First-principles data

formula	space group	system	functional	remark	result
rhombohedral RbLi2Sb	R3m	-	hybrid DFT (HSE06)	-	calculated min. direct gap 0.940 eV
monoclinic Li6YLuAs4	C2/m	+3% (100) biaxial strain	WC	doubtful: the gap is so narrow that the bands may be crossed or inverted	calculated band gap 0.11 eV
Zn2SeTe	P-4m2	-	DFT-PBEsol	without LO-TO splitting	ω_max(Γ) 195 cm-1
L12 TiIr3	Pm-3m	-1% biaxial strain in the (111) plane	hybrid DFT (HSE06)	without LO-TO splitting	ω_max(Γ) 222 cm-1